Relaxed structures from a DFT study of interstitial O near the interface of SiO2 on the polar faces of GaN

They can include metastable forms and reference structures, such as a clean host or a free molecule. Learned potentials proposed many of the starting structures, and made any amorphous part.

A periodic cell (Ga79H6N75O74Si33, charge -1, net moment 1 μB), relaxed in HSE06:
267
Lattice="11.4786 0 0 -0.4415 11.4701 0 0.483 -0.349 25.1699" pbc="T T T"
N 2.26 8.842 0.405
N 8.421 7.202 0.474
N 4.547 11.102 0.582
N 9.333 4.179 0.673
N 6.207 4.87 0.726
N 3.183 5.722 0.688
N 0.074 6.471 0.687
N 5.372 7.993 0.657
N 1.838 0.449 0.82
N 0.964 3.465 0.824
N 10.662 9.556 0.796
N 7.667 10.339 0.811
N 10.259 1.19 0.886
N 7.143 1.917 0.881
N 4.062 2.717 0.954
Ga 7.968 5.429 1.247
Ga 1.837 7.048 1.235
Ga 10.208 7.726 1.228
Ga 4.032 9.333 1.192
Ga 3.67 0.875 1.328
Ga 11.073 4.729 1.343
Ga 7.152 8.533 1.297
Ga 0.98 10.078 1.292
Ga 6.708 0.104 1.37
Ga 8.919 2.431 1.418
Ga 2.714 3.988 1.427
Ga 4.952 6.189 1.355
Ga 0.513 1.7 1.47
Ga 5.83 3.178 1.52
Ga 9.4 10.883 1.461
N 7.994 5.475 3.232
N 1.84 7.017 3.208
N 10.186 7.752 3.207
N 7.124 8.513 3.239
N 4.038 9.297 3.181
N 0.963 10.053 3.246
N 6.684 0.108 3.32
N 3.622 0.876 3.298
N 11.08 4.7 3.294
N 4.926 6.234 3.291
N 0.52 1.669 3.379
N 8.881 2.43 3.361
N 5.807 3.176 3.429
N 2.704 3.958 3.355
N 9.345 10.832 3.38
Ga 1.851 0.374 3.924
Ga 3.157 5.749 3.941
Ga 0.059 6.498 3.87
Ga 8.435 7.24 3.908
Ga 5.352 8.026 3.907
Ga 2.294 8.784 3.882
Ga 10.672 9.522 3.901
Ga 7.557 10.291 3.937
Ga 4.476 11.06 3.94
Ga 10.223 1.165 3.98
Ga 7.128 1.883 4.007
Ga 4.022 2.659 3.996
Ga 0.934 3.456 3.991
Ga 9.309 4.223 3.96
Ga 6.253 4.98 3.982
N 0.053 6.482 5.828
N 2.293 8.772 5.822
N 10.66 9.529 5.844
N 1.827 0.383 5.859
N 10.21 1.156 5.907
N 7.106 1.887 5.94
N 4.01 2.661 5.941
N 0.922 3.432 5.919
N 9.295 4.216 5.909
N 6.229 4.976 5.926
N 3.159 5.728 5.882
N 8.412 7.241 5.859
N 5.35 8.012 5.869
N 7.526 10.281 5.878
N 4.46 11.059 5.895
Ga 0.975 10.059 6.438
Ga 9.302 10.823 6.443
Ga 11.074 4.705 6.534
Ga 1.822 6.997 6.484
Ga 10.183 7.736 6.463
Ga 4.038 9.274 6.549
Ga 6.665 0.097 6.56
Ga 3.574 0.862 6.558
Ga 0.504 1.636 6.559
Ga 8.875 2.417 6.553
Ga 5.786 3.187 6.564
Ga 2.68 3.957 6.554
Ga 7.979 5.483 6.6
Ga 4.907 6.247 6.588
Ga 7.102 8.504 6.57
N 0.983 10.061 8.348
N 1.82 6.984 8.405
N 10.156 7.742 8.401
N 9.279 10.814 8.353
N 6.658 0.097 8.51
N 3.554 0.854 8.508
N 0.492 1.612 8.512
N 8.859 2.399 8.481
N 5.768 3.194 8.508
N 2.643 3.956 8.489
N 11.059 4.689 8.472
N 7.09 8.49 8.536
N 4.032 9.266 8.503
N 7.957 5.48 8.559
N 4.899 6.245 8.553
Ga 10.661 9.548 8.803
Ga 0.044 6.51 9.025
Ga 10.177 1.084 9.094
Ga 7.091 1.904 9.135
Ga 3.974 2.679 9.075
Ga 9.289 4.179 9.134
Ga 2.223 8.761 9.07
Ga 7.575 10.284 9.117
Ga 4.448 11.054 9.136
Ga 1.782 0.311 9.195
Ga 0.889 3.408 9.173
Ga 3.118 5.728 9.174
Ga 8.444 7.256 9.239
Ga 6.188 4.956 9.255
Ga 5.329 8.016 9.271
O 10.842 9.914 10.552
N 0.056 6.527 10.897
N 10.141 1.036 11.004
N 3.921 2.699 10.976
N 2.17 8.747 10.965
N 7.647 10.271 11.046
N 7.067 1.906 11.072
N 9.269 4.152 11.063
N 3.122 5.714 11.103
N 4.442 11.07 11.121
N 1.824 0.328 11.219
N 0.819 3.392 11.158
N 8.441 7.239 11.226
N 6.144 4.926 11.262
N 5.288 8.069 11.3
Ga 3.603 0.942 11.579
Ga 11.017 4.787 11.577
Ga 9.479 10.651 11.632
Ga 6.722 0.094 11.651
Ga 8.866 2.343 11.69
Ga 1.772 6.98 11.723
Ga 3.813 9.337 11.733
Ga 0.379 1.549 11.764
Ga 5.668 3.074 11.758
Ga 2.622 3.942 11.789
Ga 7.953 5.401 11.805
Ga 7.135 8.576 11.892
Ga 0.936 9.953 11.909
Ga 4.818 6.24 11.951
Ga 10.259 7.524 11.976
N 10.651 9.311 12.645
O 10.627 5.898 13.121
O 4.997 2.2 13.291
H 2.591 3.867 13.323
H 1.651 7.026 13.262
O 2.425 9.788 13.305
O 6.756 -0.032 13.424
O 11.416 0.892 13.431
O 9.089 2.189 13.478
O 8.175 5.271 13.604
O 7.389 9.019 13.656
O 4.787 6.32 13.79
Si 10.028 1.134 14.252
Si 9.58 5.533 14.316
Si 7.254 10.494 14.312
O 8.756 11.188 14.435
Si 5.045 2.512 14.877
Si 2.709 9.516 14.905
O 6.111 3.734 15.053
O 3.289 8.039 15.088
O 10.133 4.318 15.188
Si 3.997 6.596 15.161
O 3.839 10.615 15.184
O 2.824 5.473 15.345
O 9.611 6.866 15.256
O 3.557 2.922 15.381
O 10.459 1.752 15.696
O 6.451 10.473 15.737
O 5.546 1.305 15.825
O 1.002 3.495 15.806
Si 2.525 4.012 15.969
O 1.484 9.665 15.968
Si 10.911 3.248 16.103
Si 5.039 11.182 16.084
O 7.457 5.839 16.154
Si 6.874 4.314 16.337
Si 8.592 6.974 16.49
O 4.885 6.664 16.556
O 8.266 8.552 16.729
O 8.005 3.296 16.866
O 10.562 9.913 16.873
Si 0.617 9.625 17.336
O 2.749 4.14 17.544
O 5.774 4.426 17.526
Si 9.105 9.679 17.549
O 4.614 10.846 17.604
O 10.453 3.437 17.665
O 8.236 11.024 17.812
Si 5.372 5.942 17.939
O 9.212 6.5 17.911
Si 8.923 3.257 18.207
O 0.698 8.2 18.151
O 1.126 10.793 18.368
O 6.687 6.515 18.748
Si 2.845 4.908 18.934
O 8.723 1.875 19.003
O 4.144 5.883 18.98
Si 5.094 -0.145 19.138
Si 8.181 0.367 19.143
Si 8.219 6.042 19.113
O 9.47 9.18 19.051
O 8.428 4.436 19.216
O 1.547 5.842 19.17
O 4.164 1.175 19.323
O 6.605 0.341 19.394
Si 1.081 7.354 19.498
Si 1.365 -0.113 19.885
O 3.024 3.701 19.973
O 4.191 10.042 20.048
O 1.751 1.444 20.091
Si 3.225 2.13 20.248
O 2.336 8.114 20.17
O 10.875 11.11 20.309
Si 9.615 10.117 20.368
O 8.675 6.736 20.488
O 8.351 11.102 20.457
O 11.315 7.179 20.553
Si 2.966 9.406 20.912
O 1.831 10.553 20.947
Si 9.896 7.414 21.299
O 9.722 9.008 21.52
O 3.939 2.193 21.689
O 5.316 0.035 22.348
O 3.236 8.929 22.448
Si 4.803 1.469 22.819
O 9.719 6.78 22.816
O 5.716 8.942 23.392
O 4.906 4.474 23.475
O 11.038 4.572 23.52
O 2.308 5.033 23.532
O 1.119 7.625 23.47
O 6.011 2.232 23.586
O 9.745 2.229 23.585
O 8.338 4.417 23.603
O 6.973 6.564 23.614
O 1.08 1.171 23.713
Si 2.269 8.691 23.749
O 7.751 -0.258 23.785
O 4.26 6.896 23.773
O 8.311 8.633 23.768
O 1.616 10.189 23.828
Ga 5.57 10.677 23.778
O 9.872 10.656 23.824
O 3.657 1.026 23.946
Ga 0.741 5.881 23.904
Si 8.53 7.05 23.896
Si 9.76 3.763 24.022
Ga 6.581 3.998 23.953
Ga 10.813 0.895 24.088
Si 3.756 5.371 24.064
Si 5.722 7.538 24.059
Si 2.271 0.263 24.236
Si 8.408 10.159 24.218
H 7.586 1.538 25.027
H 1.463 3.067 24.973
H 11.087 9.33 24.953
H 4.631 2.398 25.112

A periodic cell (Ga79H6N75O74Si33, charge -2), relaxed in HSE06:
267
Lattice="11.4786 0 0 -0.4415 11.4701 0 0.483 -0.349 25.1699" pbc="T T T"
N 2.248 8.85 0.398
N 8.41 7.212 0.457
N 5.358 8 0.646
N 4.532 11.106 0.573
N 9.319 4.187 0.65
N 6.193 4.877 0.711
N 3.173 5.729 0.674
N 0.063 6.478 0.672
N 1.825 0.455 0.812
N 0.955 3.471 0.808
N 10.65 9.565 0.781
N 7.653 10.346 0.789
N 10.247 1.2 0.871
N 7.128 1.925 0.863
N 4.048 2.723 0.946
Ga 7.955 5.437 1.232
Ga 1.827 7.056 1.226
Ga 10.196 7.735 1.215
Ga 4.019 9.338 1.193
Ga 3.656 0.882 1.328
Ga 11.06 4.733 1.324
Ga 7.137 8.541 1.282
Ga 0.967 10.085 1.289
Ga 6.695 0.113 1.358
Ga 8.903 2.441 1.402
Ga 2.702 3.997 1.421
Ga 4.94 6.197 1.351
Ga 9.386 10.891 1.444
Ga 0.503 1.708 1.46
Ga 5.817 3.186 1.512
N 7.976 5.482 3.209
N 1.833 7.032 3.192
N 10.17 7.76 3.188
N 7.101 8.526 3.217
N 4.018 9.307 3.18
N 0.949 10.061 3.237
N 6.665 0.122 3.301
N 3.605 0.885 3.293
N 8.861 2.444 3.338
N 2.692 3.972 3.345
N 11.065 4.703 3.268
N 4.912 6.245 3.282
N 0.512 1.677 3.366
N 5.791 3.188 3.416
N 9.328 10.844 3.358
Ga 0.053 6.5 3.842
Ga 1.836 0.378 3.928
Ga 9.294 4.236 3.948
Ga 3.143 5.763 3.942
Ga 8.41 7.249 3.884
Ga 5.335 8.037 3.909
Ga 2.274 8.796 3.893
Ga 10.655 9.533 3.887
Ga 7.536 10.302 3.919
Ga 4.461 11.071 3.942
Ga 10.207 1.183 3.956
Ga 7.112 1.895 4
Ga 4.008 2.67 3.994
Ga 0.921 3.468 3.981
Ga 6.238 4.991 3.98
N 0.057 6.478 5.78
N 8.375 7.252 5.817
N 2.262 8.79 5.836
N 10.635 9.538 5.822
N 7.498 10.297 5.846
N 1.807 0.38 5.863
N 10.194 1.186 5.87
N 7.088 1.9 5.926
N 3.995 2.672 5.933
N 0.912 3.445 5.901
N 9.278 4.237 5.89
N 6.211 4.989 5.918
N 3.144 5.747 5.878
N 5.328 8.028 5.867
N 4.442 11.071 5.891
Ga 10.165 7.711 6.393
Ga 9.27 10.854 6.398
Ga 0.486 1.651 6.543
Ga 8.857 2.438 6.542
Ga 11.061 4.719 6.525
Ga 1.799 7.007 6.497
Ga 0.933 10.065 6.468
Ga 6.651 0.109 6.566
Ga 3.557 0.873 6.559
Ga 5.773 3.202 6.568
Ga 2.667 3.973 6.551
Ga 7.961 5.503 6.602
Ga 4.893 6.26 6.597
Ga 7.088 8.526 6.568
Ga 4.015 9.288 6.56
N 10.146 7.666 8.278
N 9.245 10.876 8.281
N 1.793 6.998 8.419
N 0.893 10.063 8.411
N 6.641 0.114 8.504
N 3.531 0.865 8.505
N 0.48 1.63 8.48
N 8.839 2.426 8.463
N 5.755 3.213 8.506
N 2.636 3.976 8.476
N 11.051 4.692 8.454
N 7.94 5.505 8.548
N 7.072 8.526 8.522
N 3.992 9.284 8.509
N 4.883 6.261 8.558
Ga 10.556 9.514 8.708
Ga 0.01 6.507 9.043
Ga 10.16 1.111 9.058
Ga 7.077 1.917 9.14
Ga 3.962 2.701 9.074
Ga 9.276 4.205 9.132
Ga 2.182 8.773 9.108
Ga 4.44 11.07 9.141
Ga 1.756 0.335 9.188
Ga 0.878 3.421 9.158
Ga 3.098 5.747 9.188
Ga 8.443 7.31 9.241
Ga 7.59 10.305 9.16
Ga 6.19 4.98 9.27
Ga 5.317 8.038 9.269
O 9.806 9.264 10.296
N -0.032 6.569 10.94
N 10.154 1.002 10.963
N 3.91 2.719 10.973
N 9.266 4.148 11.042
N 2.128 8.781 10.996
N 7.055 1.932 11.073
N 0.816 3.399 11.104
N 3.076 5.739 11.115
N 7.538 10.348 11.081
N 4.403 11.095 11.123
N 1.784 0.33 11.192
N 8.371 7.238 11.225
N 6.144 4.949 11.278
N 5.255 8.081 11.292
Ga 3.559 0.96 11.532
Ga 11.007 4.783 11.627
Ga 10.225 7.942 11.627
Ga 9.468 10.622 11.612
Ga 6.669 0.138 11.691
Ga 0.363 1.578 11.745
Ga 8.871 2.341 11.678
Ga 3.801 9.346 11.71
Ga 5.662 3.105 11.759
Ga 2.585 3.955 11.786
Ga 7.987 5.429 11.823
Ga 1.701 7.006 11.761
Ga 4.795 6.251 11.942
Ga 7.107 8.611 11.881
Ga 0.974 10.006 12.089
N 10.729 9.519 12.616
O 5.018 2.245 13.298
H 2.576 3.842 13.316
H 1.665 7.091 13.296
O 2.466 9.827 13.34
O 11.471 1.012 13.446
O 11.057 5.323 13.355
O 6.734 0.033 13.47
O 9.12 2.213 13.466
O 8.398 5.281 13.576
O 7.347 9.064 13.649
O 4.786 6.297 13.785
Si 10.062 1.159 14.245
Si 9.804 5.399 14.335
Si 7.265 10.54 14.307
O 8.767 11.225 14.413
Si 5.079 2.54 14.88
Si 2.754 9.522 14.932
O 6.187 3.727 15.059
O 3.328 8.045 15.093
Si 4.014 6.589 15.16
O 9.783 6.794 15.227
O 3.886 10.614 15.204
O 3.587 2.96 15.376
O 2.822 5.491 15.372
O 10.009 4.273 15.469
O 10.483 1.708 15.723
O 5.547 1.329 15.845
O 6.5 10.511 15.761
O 1.004 3.49 15.868
Si 2.53 4.018 15.975
O 1.537 9.67 15.999
O 7.554 5.805 16.148
Si 5.08 11.206 16.093
Si 10.921 3.188 16.2
Si 6.958 4.29 16.347
Si 8.736 6.913 16.436
O 4.929 6.658 16.54
O 8.383 8.496 16.688
O 8.014 3.225 16.944
O 10.608 9.942 16.901
Si 0.658 9.633 17.351
O 2.8 4.129 17.548
O 5.83 4.427 17.515
Si 9.149 9.644 17.543
O 4.642 10.859 17.613
O 10.499 3.286 17.787
O 8.253 10.971 17.843
Si 5.431 5.941 17.916
O 9.295 6.457 17.899
O 0.729 8.207 18.171
Si 8.945 3.194 18.272
O 1.181 10.796 18.384
O 6.748 6.511 18.726
Si 2.902 4.913 18.923
O 4.203 5.885 18.966
O 9.514 9.141 19.049
Si 5.106 -0.154 19.149
O 8.709 1.827 19.088
Si 8.276 6.025 19.086
Si 8.193 0.309 19.177
O 8.471 4.419 19.242
O 1.602 5.846 19.157
O 4.192 1.177 19.339
O 6.62 0.286 19.441
Si 1.111 7.342 19.503
Si 1.384 -0.103 19.888
O 3.065 3.712 19.976
O 1.771 1.454 20.093
O 4.184 10.036 20.052
Si 3.245 2.14 20.247
O 2.346 8.11 20.202
O 10.888 11.114 20.286
Si 9.655 10.084 20.361
O 8.71 6.731 20.468
O 8.366 11.03 20.484
O 11.35 7.127 20.557
Si 2.965 9.412 20.927
O 1.832 10.562 20.967
Si 9.93 7.389 21.289
O 9.802 8.986 21.518
O 3.938 2.203 21.698
O 5.307 0.036 22.344
O 3.238 8.948 22.468
Si 4.798 1.468 22.82
O 9.721 6.77 22.812
O 5.72 8.944 23.38
O 4.896 4.475 23.463
O 11.033 4.571 23.505
O 2.3 5.039 23.518
O 1.113 7.63 23.46
O 6.005 2.232 23.587
O 9.739 2.234 23.563
O 8.325 4.414 23.581
O 6.97 6.573 23.604
O 1.074 1.179 23.702
O 8.317 8.644 23.736
O 7.737 -0.252 23.768
O 4.256 6.897 23.758
Si 2.255 8.7 23.753
O 1.59 10.193 23.825
Ga 5.557 10.676 23.774
O 9.861 10.669 23.807
O 3.65 1.021 23.942
Ga 6.57 4.002 23.944
Ga 0.731 5.885 23.892
Si 8.527 7.061 23.88
Si 9.749 3.768 24.003
Ga 10.806 0.905 24.076
Si 3.748 5.375 24.052
Si 5.714 7.541 24.05
Si 2.26 0.267 24.23
Si 8.397 10.168 24.197
H 11.082 9.339 24.937
H 7.565 1.547 25.01
H 1.458 3.071 24.957
H 4.615 2.402 25.105

A periodic cell (Ga79H6N75O73Si33), relaxed in r2SCAN:
266
Lattice="11.4786 0 0 -0.4415 11.4701 0 0.483 -0.349 25.1699" pbc="T T T"
N 2.242 8.871 0.407
N 8.411 7.231 0.485
N 4.534 11.127 0.582
N 9.318 4.205 0.68
N 6.194 4.902 0.722
N 3.166 5.754 0.691
N 0.058 6.501 0.693
N 5.362 8.025 0.659
N 1.82 0.473 0.822
N 0.948 3.487 0.828
N 10.649 9.582 0.802
N 7.661 10.364 0.804
N 10.25 1.21 0.89
N 7.133 1.942 0.878
N 4.047 2.745 0.951
Ga 7.955 5.46 1.248
Ga 1.821 7.08 1.241
Ga 10.194 7.756 1.24
Ga 4.014 9.357 1.193
Ga 3.653 0.901 1.322
Ga 11.06 4.758 1.341
Ga 7.142 8.563 1.305
Ga 0.964 10.105 1.303
Ga 6.7 0.127 1.362
Ga 8.911 2.453 1.419
Ga 2.698 4.018 1.419
Ga 4.939 6.221 1.353
Ga 0.501 1.722 1.484
Ga 5.817 3.207 1.506
Ga 9.388 10.906 1.47
N 7.984 5.516 3.238
N 1.826 7.055 3.223
N 10.175 7.79 3.228
N 4.018 9.324 3.194
N 6.676 0.134 3.319
N 3.601 0.904 3.301
N 11.073 4.736 3.297
N 4.915 6.27 3.294
N 7.116 8.55 3.255
N 0.943 10.08 3.263
N 0.508 1.691 3.402
N 8.876 2.455 3.369
N 5.792 3.21 3.419
N 2.692 3.992 3.352
N 9.336 10.859 3.393
Ga 1.837 0.388 3.944
Ga 9.299 4.26 3.943
Ga 3.146 5.783 3.933
Ga 0.046 6.535 3.882
Ga 8.428 7.279 3.928
Ga 5.344 8.061 3.91
Ga 2.272 8.823 3.907
Ga 10.658 9.556 3.935
Ga 4.463 11.091 3.929
Ga 10.21 1.183 4.002
Ga 7.112 1.915 3.985
Ga 4.007 2.689 3.982
Ga 0.925 3.487 3.982
Ga 6.242 5.013 3.97
Ga 7.554 10.325 3.953
N 0.043 6.525 5.85
N 1.807 0.382 5.896
N 10.195 1.171 5.947
N 7.085 1.927 5.918
N 3.994 2.691 5.934
N 0.918 3.464 5.915
N 9.286 4.263 5.893
N 6.221 5.014 5.92
N 3.155 5.763 5.881
N 8.412 7.293 5.894
N 5.353 8.054 5.885
N 2.262 8.823 5.866
N 10.638 9.57 5.891
N 7.53 10.327 5.905
N 4.448 11.093 5.888
Ga 6.653 0.139 6.534
Ga 3.561 0.891 6.542
Ga 0.505 1.669 6.544
Ga 8.851 2.468 6.504
Ga 5.77 3.226 6.539
Ga 2.675 3.994 6.543
Ga 11.065 4.736 6.513
Ga 1.82 7.029 6.486
Ga 10.185 7.788 6.52
Ga 4.028 9.311 6.538
Ga 0.92 10.077 6.541
Ga 9.291 10.837 6.537
Ga 7.969 5.526 6.587
Ga 4.904 6.283 6.576
Ga 7.104 8.563 6.596
N 8.823 2.476 8.425
N 1.839 7.011 8.409
N 6.62 0.169 8.475
N 3.532 0.886 8.501
N 0.506 1.646 8.505
N 5.745 3.244 8.489
N 2.648 3.994 8.489
N 11.059 4.7 8.454
N 10.178 7.781 8.466
N 4.038 9.301 8.496
N 0.896 10.062 8.506
N 9.251 10.848 8.492
N 7.948 5.528 8.555
N 4.907 6.284 8.552
N 7.112 8.572 8.593
Ga 10.153 1.194 8.989
Ga 0.068 6.511 9.007
Ga 7.073 1.967 9.085
Ga 3.968 2.707 9.064
Ga 0.902 3.441 9.147
Ga 9.285 4.23 9.104
Ga 2.244 8.775 9.082
Ga 10.58 9.568 9.13
Ga 4.428 11.095 9.103
Ga 1.789 0.344 9.196
Ga 6.187 4.989 9.24
Ga 3.132 5.759 9.176
Ga 8.458 7.294 9.233
Ga 5.35 8.049 9.238
Ga 7.495 10.389 9.259
N 10.15 1.347 10.87
N 0.158 6.419 10.864
N 7.073 1.931 11.029
N 3.932 2.707 10.968
N 9.281 4.223 11.042
N 2.325 8.722 10.97
N 10.285 9.705 11.019
N 3.171 5.72 11.115
N 4.46 11.091 11.094
N 0.884 3.384 11.169
N 8.493 7.229 11.225
N 1.843 0.313 11.259
N 6.16 4.922 11.263
N 5.382 8.06 11.292
Ga 6.804 0.038 11.445
Ga 3.657 0.965 11.629
Ga 11.063 4.739 11.562
Ga 0.421 1.575 11.678
Ga 8.812 2.474 11.672
Ga 5.676 3.064 11.743
Ga 1.816 6.98 11.732
Ga 3.956 9.334 11.69
Ga 9.492 11.166 11.704
Ga 2.671 3.959 11.803
Ga 7.955 5.412 11.794
Ga 10.356 7.394 11.931
Ga 7.175 8.415 11.933
Ga 4.849 6.224 11.961
Ga 1.197 9.927 12.013
N 11.003 9.114 12.144
O 10.694 5.836 13.117
O 6.875 -0.092 13.232
O 11.044 0.497 13.159
O 5.005 2.13 13.267
H 2.648 3.876 13.331
H 1.688 7.057 13.267
O 2.52 9.791 13.359
O 9.023 2.145 13.458
O 8.2 5.292 13.587
O 7.599 9.055 13.552
O 4.903 6.42 13.788
Si 9.915 1.073 14.255
Si 9.615 5.519 14.3
Si 7.231 10.469 14.279
O 8.629 11.222 14.693
Si 5.098 2.479 14.856
O 6.173 3.703 14.993
Si 2.707 9.52 14.977
O 10.129 4.261 15.139
Si 4.11 6.641 15.178
O 9.675 6.848 15.241
O 3.413 8.099 15.158
O 2.951 5.495 15.307
O 3.67 10.75 15.328
O 3.623 2.909 15.377
O 10.696 1.73 15.501
O 6.278 10.315 15.581
O 1.077 3.574 15.708
O 5.65 1.278 15.793
Si 2.612 4.042 15.935
O 1.406 9.567 15.946
Si 11.006 3.241 16.017
O 7.543 5.777 16.133
Si 5.006 11.173 16.108
Si 6.935 4.261 16.302
Si 8.648 6.944 16.479
O 4.999 6.664 16.564
O 8.255 8.513 16.683
O 8.056 3.217 16.816
O 10.52 9.928 16.9
Si 0.578 9.607 17.347
O 2.789 4.156 17.512
O 5.823 4.38 17.482
Si 9.051 9.65 17.544
O 10.528 3.341 17.573
O 4.73 10.844 17.652
O 8.122 10.963 17.8
Si 5.448 5.896 17.94
O 9.29 6.496 17.897
Si 8.999 3.191 18.148
O 0.657 8.2 18.187
O 1.152 10.79 18.328
O 6.771 6.447 18.743
Si 2.881 4.91 18.917
O 8.812 1.816 18.956
O 4.208 5.85 18.968
O 9.401 9.129 19.042
O 8.534 4.386 19.147
O 1.591 5.856 19.139
Si 8.31 5.995 19.1
Si 5.122 -0.123 19.185
Si 8.175 0.348 19.155
O 4.141 1.167 19.31
O 6.609 0.43 19.468
Si 1.108 7.352 19.515
Si 1.366 -0.124 19.853
O 3.013 3.694 19.949
O 1.725 1.44 20.067
O 4.221 10.052 20.073
Si 3.202 2.124 20.241
O 2.373 8.121 20.16
O 10.872 11.059 20.237
Si 9.608 10.073 20.353
O 8.749 6.66 20.493
O 8.35 11.069 20.457
O 11.368 7.145 20.595
Si 2.98 9.418 20.92
O 1.835 10.559 20.927
Si 9.939 7.379 21.322
O 9.746 8.976 21.511
O 3.913 2.195 21.683
O 5.296 0.044 22.337
O 3.229 8.95 22.461
Si 4.79 1.484 22.816
O 9.74 6.777 22.849
O 5.72 8.965 23.378
O 4.878 4.471 23.484
O 11.04 4.567 23.528
O 2.287 5.066 23.529
O 1.088 7.656 23.466
O 6.011 2.244 23.573
O 9.713 2.237 23.597
O 8.327 4.436 23.597
O 6.971 6.584 23.617
O 1.069 1.212 23.705
Si 2.242 8.721 23.75
O 7.742 -0.234 23.774
O 4.26 6.912 23.767
O 8.321 8.655 23.752
O 1.586 10.219 23.818
Ga 5.559 10.698 23.772
O 9.871 10.68 23.802
Ga 6.567 4.018 23.947
Ga 0.714 5.908 23.905
Si 8.53 7.072 23.904
O 3.649 1.046 23.951
Si 9.745 3.776 24.025
Ga 10.805 0.918 24.09
Si 3.737 5.393 24.063
Si 5.717 7.562 24.056
Si 2.253 0.292 24.233
Si 8.405 10.183 24.204
H 7.585 1.564 25.022
H 1.44 3.083 24.974
H 11.076 9.353 24.955
H 4.609 2.43 25.106
